At the r²SCAN+rVV10 level, tetrakis(dimethylamido)hafnium adsorbed on a full inhibitor layer of 1,3-diisopropylimidazol-2-ylidene (bound by IiPr → IiPr*; 1.3 per nm²) on pristine Cu(111) (1.48 nm² cell) (remark: not checked against measurements) shows a molecular adsorption energy, E(surface + molecule) − E(surface) − E(molecule) of -0.92 eV.
According to rev-vdW-DF2//r²SCAN+rVV10, pentakis(dimethylamido)tantalum adsorbed on a full inhibitor layer of aniline (bound by aniline → C6H6N* + ½ H2; 3.9 per nm²) on bare TaN(100) (cubic, distorted) (1.54 nm² cell) (remark: not checked against measurements; its electronic state is in doubt; the ideal slab's distortion is peculiar to this cell) has a molecular adsorption energy, E(surface + molecule) − E(surface) − E(molecule) of -0.60 eV.
At the r²SCAN+rVV10 level, tricarbonyl(trimethylenemethane)ruthenium adsorbed on a full inhibitor layer of butyl(dimethylamino)dimethylsilane (bound by SiMe2(nBu)(NMe2) → SiC8H20N* + ½ H2; 1.9 per nm²) on pristine Ru(0001) (1.57 nm² cell) (remark: not checked against measurements; it binds more strongly between the inhibitors) shows a molecular adsorption energy, E(surface + molecule) − E(surface) − E(molecule) of -0.31 eV.
At the rev-vdW-DF2//r²SCAN+rVV10 level, methoxo(methyl)bis(methylcyclopentadienyl)hafnium adsorbed on bare C54-TiSi2(001) (1.57 nm² cell) (remark: not checked against measurements; a lower, reacted state exists; the slab has a lower form) shows a molecular adsorption energy, E(surface + molecule) − E(surface) − E(molecule) of -1.71 eV.
According to rev-vdW-DF2//r²SCAN+rVV10, tricarbonyl(trimethylenemethane)ruthenium adsorbed on a full inhibitor layer of aniline (bound by aniline → C6H6N* + H*; 2.7 per nm²), less one molecule per cell, on clean amorphous Al2O3 (1.11 nm² cell) (remark: not checked against measurements; one patch of a glass that a learned potential made) has a molecular adsorption energy, E(surface + molecule) − E(surface) − E(molecule) of -0.85 eV.
At the optB88-vdW//r²SCAN+rVV10 level, bis(cyclopentadienyl)ruthenium adsorbed on Si(100)-(2×1) surface with one OH and one H per dimer and all OH groups aligned on one side of the row (1.18 nm² cell) (remark: not checked against measurements) shows a molecular adsorption energy, E(surface + molecule) − E(surface) − E(molecule) of -0.94 eV.
According to r²SCAN+rVV10, dicarbonyl(cyclopentadienyl)(ethyl)ruthenium adsorbed on a full inhibitor layer of acetic acid (bound by AcOH + OH* → C2H3O2* + H2O; 3.4 per nm²) on amorphous SiO2 with 4.1 OH per nm² (1.45 nm² cell) (remark: not checked against measurements; one patch of a glass that a learned potential made; the slab has a lower form) has a molecular adsorption energy, E(surface + molecule) − E(surface) − E(molecule) of -0.73 eV.
According to r²SCAN+rVV10, tris(methylcyclopentadienyl)yttrium adsorbed on a full inhibitor layer of butanethiol (bound by BuSH + OH* → C4H9S* + H2O; 3.3 per nm²), less one molecule per cell, on amorphous HfO2 film surface with an areal OH density of 6.7/nm² (1.19 nm² cell) (remark: not checked against measurements; one patch of a glass that a learned potential made) has a molecular adsorption energy, E(surface + molecule) − E(surface) − E(molecule) of -1.41 eV.
According to rev-vdW-DF2//r²SCAN+rVV10, MoO2Cl2 adsorbed on a full inhibitor layer of octylphosphonic acid (bound by OctPO3H2 → PC8H18O3* + ½ H2; 5.0 per nm²) on bare TiN(100) (1.78 nm² cell) (remark: not checked against measurements) has a molecular adsorption energy, E(surface + molecule) − E(surface) − E(molecule) of -0.32 eV.
At the HSE06-D3(BJ)//r²SCAN+rVV10 level, H2 adsorbed on β-Si3N4(0001) with 6.0 OH and 6.0 NH per nm², carrying the product of O-H* + Mo(NtBu)2(NMe2)2 → O-Mo(NtBu)2(NMe2)* + HNMe2 (1.50 nm² cell) (remark: not checked against measurements; the precursor's own reaction is doubtful; the slab has a lower form) shows a molecular adsorption energy, E(surface + molecule) − E(surface) − E(molecule) of -0.15 eV.
At the r²SCAN+rVV10 level, isopropoxodimethylaluminium adsorbed on a full inhibitor layer of aniline (bound by aniline → C6H6N* + ½ H2; 2.7 per nm²) on bare W(110) (1.48 nm² cell) (remark: not checked against measurements) shows a molecular adsorption energy, E(surface + molecule) − E(surface) − E(molecule) of -1.36 eV.
At the r²SCAN+rVV10 level, bis(ethylcyclopentadienyl)ruthenium adsorbed on a full inhibitor layer of (dimethylamino)trimethylsilane (bound by SiMe3(NMe2) + H* → SiC3H9* + C2H7N; 2.3 per nm²) on hydroxylated rutile SnO2(110), with 4.7 terminal OH and 4.7 bridging OH per nm² (1.29 nm² cell) (remark: not checked against measurements; sensitive to the slab's thickness) shows a molecular adsorption energy, E(surface + molecule) − E(surface) − E(molecule) of -0.51 eV.
According to optB88-vdW//r²SCAN+rVV10, MoCl5 adsorbed on a full inhibitor layer of pyridine (bound by pyridine → C5H4N* + H*; 2.0 per nm²) on OH-terminated a-MoO3 (4.1 OH/nm²) as a model for molybdenum native oxide (1.46 nm² cell) (remark: not checked against measurements; includes a rearrangement of the surface; its electronic state is in doubt; one patch of a glass that a learned potential made) has a molecular adsorption energy, E(surface + molecule) − E(surface) − E(molecule) of -2.17 eV.
At the optB88-vdW//r²SCAN+rVV10 level, (2,4-dimethylpentadienyl)(ethylcyclopentadienyl)ruthenium adsorbed on hydroxylated m-ZrO2(-111) surface (4.5 bridging OH/nm²) (1.33 nm² cell) (remark: not checked against measurements) shows a molecular adsorption energy, E(surface + molecule) − E(surface) − E(molecule) of -1.12 eV.
At the RPBE//r²SCAN+rVV10 level, tetrakis(dimethylamido)hafnium adsorbed on pristine Ir(111) (1.02 nm² cell) (remark: not checked against measurements) shows a molecular adsorption energy, E(surface + molecule) − E(surface) − E(molecule) of -0.07 eV.
At the rev-vdW-DF2//r²SCAN+rVV10 level, H2 adsorbed on a full inhibitor layer of trimethoxy(propyl)silane (bound by Si(nPr)(OMe)3 + H* → SiC5H13O2* + CH4O; 2.0 per nm²) on a-WO3 surface (4.1 OH nm⁻²) representing the native oxide of tungsten (1.46 nm² cell) (remark: r2SCAN+rVV10 missed its lab check on layers' densities and losses; one patch of a glass that a learned potential made) shows a molecular adsorption energy, E(surface + molecule) − E(surface) − E(molecule) of -0.06 eV.